Calculated properties

monoclinic zirconia in P2_1/c, substitutional arsenic on the zirconium site, lowest-energy configuration for each charge state
functional: DD-r²SCAN
remark: not checked against measurements
transition level above valence band (+1/-1): 2.79 eV
pressure coefficient of the transition level's height above the valence band (+1/-1): 38 meV/GPa
pressure coefficient of the transition level's depth below the conduction band (+1/-1): -36 meV/GPa

cubic molybdenum in Im-3m, La replacing Mo at the coherent twin interface with (112) twin plane
functional: r²SCAN
remark: not checked against measurements
segregation energy (on the site nearest the fault plane, negative if bound): -0.278 eV
segregation energy (on the lowest site near the fault, negative if bound): -0.595 eV

aqueous-phase scission of the silicon–oxygen bond in Si(OSiH3)(OH)2-OSiH3 (a molecular model for SiO2) by NH3, 1 M etchant, 3 more waters treated explicitly, associative channel
functional: ωB97M-V/SMD//B3LYP-D4
remark: this method missed its lab check
Gibbs energy of the third intermediate relative to the separated reactants (adduct, 25 °C): 98.5 kJ/mol
Gibbs energy of the fourth transition state relative to the separated reactants (Si-O breaks, 25 °C): 107.2 kJ/mol
Gibbs energy of the product complex relative to the separated reactants (25 °C): 56.1 kJ/mol

Si(100)-(2×1), with one Cl on each dimer atom, etch step Cl2(g) → Cl (on the site's neighbour Si) + Cl (on the site's own Si), with the surface's Si-Si parted (the first reaction of Cl2 near the Si-O back bond of (*O)(*Si)(*SiCl)SiCl; O inserted in one of its back bonds), 1.18 nm² cell
functional: r²SCAN+rVV10
Cl-Cl distance at the transition state (a bond that the reaction breaks): 2.14 Å

amorphous InGaZnO4 of low density (5.24 g/cm³), Ga atom (bonded to 4 O at 1.82 to 1.85 Å), defect-free, quenched sample 2
functional: LAK on r²SCAN geometries
remark: such values missed their lab check; a learned potential made the glass
quadrupole coupling C_Q of ⁷¹Ga: -6.2 MHz

rutile TiO2 with 1 Ti replaced by Mg and 1 oxygen vacancy in a supercell of 8 formula units, (110) film with in-plane lattice fixed to RuO2, most favorable arrangement found, P1 symmetry, a ≤ b in the ideal rutile frame
functional: LDA
remark: the same calculation in PBEsol on the r2SCAN+rVV10 structure missed its lab check; for one orientation of the dopants
optical permittivity along a: 6.25
optical permittivity along b: 6.32
optical permittivity along c: 6.84

w-ZnO:Ca with Ca at 8.33% of cation sites, zero stress, one Zn44Ca4O48 SQS supercell, coherent switching path through the planar layered-hexagonal structure
functional: HSE06 on r²SCAN+rVV10 geometries
calculated band gap (at the transition state): 2.83 eV

clean c-TaN(100) with a distorted structure, surface Ta atom (bonded to 5 N, and to O of the adsorbate; 0.6 Å below the adsorbate-free surface's top heavy atom) beside intact adsorbed H2O2, adsorbate coverage of 0.65 per nm²
functional: r²SCAN ΔSCF on r²SCAN+rVV10 geometries
remark: its lab check passed, but had no case like this; the thin slab distorts; the surface is metastable, as it has a lower form; the slab is probably too thin, so it may be 0.4 eV off; at best metastable, as a reacted form is lower
core-level Ta 4f7/2 binding-energy shift (relative to the substrate's own line): -0.14 eV
initial-state part of the Ta 4f7/2 shift (relative to the substrate's own line): -0.28 eV
final-state (screening) part of the Ta 4f7/2 shift (relative to the substrate's own line): 0.14 eV

isolated TiO2(101) slab of 4 cation layers cleaved from bulk anatase (I41/amd), 2×1 in-plane cell, uptake of 2 NH3 per face per 39 Å²
functional: r²SCAN+rVV10
remark: not checked against measurements
surface stress along the cell's 7.55 Å edge (positive if tensile): 1.67 N/m
surface stress perpendicular to the cell's 7.55 Å edge (positive if tensile): 2.15 N/m
magnitude of the shear surface stress along the cell's 7.55 Å edge: 0.02 N/m

pyridine adsorbed on Ir(111), with a quarter layer of O in fcc hollows (2×2), coverage 0.98 per nm², intact
functional: rev-vdW-DF2
remark: at best metastable, as a reacted form is lower in r2SCAN+rVV10
shortest bond from adsorbate N to surface Ir: 2.15 Å

isolated Cu adatom on Cu(111) with in-surface Zr at a concentration of 1/4 ML
functional: r²SCAN+rVV10
remark: the added element's arrangement is assumed
distance to the nearest Cu atom (at its lowest site): 2.39 Å
height above the clean surface's outermost atom (at its lowest site): 1.17 Å
Bader charge (at its lowest site): -0.44 e
magnitude of its Hirshfeld spin moment (at its lowest site): 0.00 μB

formation of CH2OH* and H* from CH3OH* on the Ru(0001) slab with EtCp preadsorbed at a surface density of 1.3 nm⁻², 1.59 nm² of surface per periodic cell
functional: rev-vdW-DF2
remark: this method missed its lab check on clean surfaces' barriers; the clean surface's cell may differ in width
energy of the transition state less that on the clean surface, both relative to the gas: 0.19 eV

CuAu-type BiNa, r2SCAN lattice parameters and atomic positions
functional: r²SCAN with spin–orbit coupling + Boltzmann transport with a constant mean free path
remark: the same calculation in r2SCAN missed its lab check; without dispersion, so weakly bound layers or chains may lie too far apart; the lattice has imaginary phonons at 295 K in one or more functionals; so anisotropic that a polycrystal's value can lie far from the mean
apparent carrier density from the size of the mean Hall coefficient at 295 K: 2.59 ×10²² cm⁻³
Hall mobility at 295 K per nm of mean free path: 1.40 cm²/(V s)

the gas-phase dissociative electron attachment e⁻ + CBr → C + Br⁻
functional: CCSD(T)//ωB97X-D3(BJ)
remark: not checked against measurements
thermochemical threshold energy at 0 K: 0.06 eV

OH-terminated amorphous Al2O3 (7.2 OH nm⁻²), reaction [C4H12NSi]* + Mo(cht)(CO)3 → [C4H12NSi]Mo(cht)(CO)2* + CO (Mo(cht)(CO)3 = tricarbonyl(cycloheptatriene)molybdenum) at a full inhibitor layer of bis(dimethylamino)dimethylsilane (bound by SiMe2(NMe2)2 + H* → SiC4H12N* + C2H7N; 1.8 per nm²), 10 Pa gas pressure, 1.11 nm² cell
functional: transition-state theory on rev-vdW-DF2//r²SCAN+rVV10
remark: not checked against measurements; a spectator ligand has slipped on or left its metal; an unconfirmed saddle; one patch of a glass that a learned potential made; the slab has a lower form; with estimated vibrations
Arrhenius activation energy of the reaction from the adsorbed state (250 °C): 1.87 eV
log10 of the rate constant of the reaction from the adsorbed state in s⁻¹ (250 °C): -6.2
log10 of the reverse rate constant in s⁻¹ (250 °C): 10.0
log10 of the reaction probability per collision (250 °C): -19.4

3C-silicon carbide in F-43m, silicon–carbon divacancy, lowest-energy configuration for each charge state
functional: r²SCAN
remark: not checked against measurements
lowest principal value of the elastic dipole (positive if it expands the crystal) (charge -1, Fermi level at the valence band top): -7.2 eV
middle principal value of the elastic dipole (positive if it expands the crystal) (charge -1, Fermi level at the valence band top): 1.2 eV
highest principal value of the elastic dipole (positive if it expands the crystal) (charge -1, Fermi level at the valence band top): 1.4 eV

gaseous MoCl5(SMe2), name: pentachloro(dimethyl sulfide)molybdenum
functional: ωB97M-V//ωB97X-D3(BJ)
Mo 4d share of the extra electron's orbital in the relaxed anion: 65 %
Cl 3p share of the extra electron's orbital in the relaxed anion: 31 %
root-mean-square radius of the extra electron's orbital in the relaxed anion: 1.7 Å

HfCl4 adsorbed on AlN(10-10) with one NH2 on each top Al and one H on each top N, non-dissociative adsorption, θ = 1.08 nm⁻²
functional: r²SCAN+rVV10
remark: not checked against measurements
adsorption energy (negative if bound): -2.24 eV

gas-phase abstraction Pt(acac)2 + H → Pt(CH3C(O)CHC(CH2)O)(acac) + H2, acac: acetylacetonate
functional: ωB97M-V//ωB97X-D3(BJ)
Eckart tunneling factor at the highest transition state (100 °C): 4.7
Eckart tunneling factor at the highest transition state (200 °C): 2.6
Eckart tunneling factor at the highest transition state (300 °C): 1.9
Eckart tunneling factor at the highest transition state (400 °C): 1.6

beta-silicon nitride in P6_3/m, substitutional zirconium on the silicon site, zero net charge
functional: PBEsol
remark: its small supercell probably lowers the symmetry
on-site force constant of Zr (softest direction): 24.5 eV/Å²
on-site force constant of Zr (intermediate direction): 31.7 eV/Å²
on-site force constant of Zr (stiffest direction): 38.5 eV/Å²

gaseous IrH(CO), name: carbonylhydridoiridium
functional: B2GP-PLYP-D3(BJ)//ωB97X-D3(BJ)
remark: not checked against measurements; includes a large, rough spin-orbit shift
adiabatic electron affinity: 2.05 eV

amorphous 5:1:6 indium-gallium-zinc oxide, H atom (neighbours Zn at 1.63 Å (which has 3 O), Zn at 1.76 Å (4 O); nearest O at 2.37 and 2.42 Å) at interstitial H (charge 0; as H on metal; nearest metals Zn at 1.6 Å, Zn at 1.8 Å, Zn at 2.4 Å, Zn at 3.2 Å and Zn at 3.3 Å)
functional: HSE06 on r²SCAN geometries
remark: a learned potential made the glass; the structure isn't a minimum in HSE06; this form is never the stable one in HSE06
isotropic ¹H hyperfine coupling: 392 MHz
principal ¹H hyperfine value (smallest in size): 390 MHz
principal ¹H hyperfine value (middle in size): 391 MHz
principal ¹H hyperfine value (largest in size): 394 MHz

the gas-phase abstraction SiF4 + SiH3 → SiF3 + SiH3F
functional: transition-state theory with Eckart tunneling on CCSD(T)//ωB97X-D3(BJ)
remark: this method's rates of abstraction were about tenfold off measurements
log10 of the rate constant in cm³ molecule⁻¹ s⁻¹ (100 °C, high-pressure limit): -31.9
log10 of the rate constant in cm³ molecule⁻¹ s⁻¹ (200 °C, high-pressure limit): -27.8
log10 of the rate constant in cm³ molecule⁻¹ s⁻¹ (300 °C, high-pressure limit): -25.1
log10 of the rate constant in cm³ molecule⁻¹ s⁻¹ (400 °C, high-pressure limit): -23.1

amorphous SiO2 network, reaction Si-O + H2S → Si-SH + H-O of one molecule with one Si-O bond, local geometry of one site selected for a low transition state: Si–O 1.64 Å, Si–O–Si 128°, 4 O nearest neighbours at the attacked Si, 2 Si at the leaving O
functional: PBE0-D3(BJ) on r²SCAN+rVV10 geometries
remark: the same calculation in r2SCAN+rVV10 missed its lab check on reaction energies; a learned potential made the glass
reaction energy (from the free gas and the empty glass, negative if favourable): 0.11 eV